crystal & case & functional & remark & core-level C 1s binding energy (from the vacuum level of the adsorbate-free surface, calibrated to one measured line) [eV] \\
\hline
a-SiO2 (4.1 OH/nm²) & C atom (in C11H24HfN3; bonded to H, 2 C and Hf; one of 5 alike) of reacted HfCp(NMe2)3 (turned into C11H24HfN3 (with H from the slab, on O)), θ = 0.69 nm⁻² & HSE06 ΔSCF on r2SCAN+rVV10 geometries & its lab check passed, but had no case like this; one small patch, and a learned potential made the glass; the surface is metastable, as it has a lower form; other products may be lower & 290.28 \\